DFT results

Formula & Space group & Method & Directionally averaged hole effective mass (harmonic mean) [m_0] & Energy per atom referenced to the P63/mmc structure [meV atom⁻¹] \\
\hline
barium germanate & P6$_{3}$mc, hexagonal & PBE & 2.194 & -1.11 \\